Calculations on LaHfSbO₆ [P312] with r²SCAN yield a clamped-ion permittivity ε∞ computed with the r2SCAN functional of 3.81.